DFT results

Compound  Symmetry  Case  Theory  Result
B6P  #166  temp. 600 K  r²SCAN  size of cubic forces relative to harmonic forces in per cent for classical thermal motion 16; percent 4-phonon contribution to τ⁻¹ of heat-carrying phonons 3; Wigner coherence term as a percentage of total κ_L 1
Au2SrBa4O8  #139  -  r²SCAN  distance between the nearest gold and oxygen atoms 2.05 Å; distance between the nearest barium and oxygen atoms 2.70 Å; distance between the nearest strontium and oxygen atoms 2.76 Å